First-principles data

| formula | symmetry | case | method | volume [Å³/atom] |
|---|---|---|---|---|
| ZnGa₂SnO₆ | R3 | +2% uniaxial deformation along [112̄0] | r2SCAN | 11 |
| Fr₃RbCu₄ | Pmmm | - | PET-MAD-S 1.6 (machine-learned potential) | 40 |